Calculated properties

PBEsol gives V3N2 in No. 31 a V/N of 10 A^3/atom.

r2SCAN gives Sc3InS6 in No. 5 a V/N of 22 A^3/atom.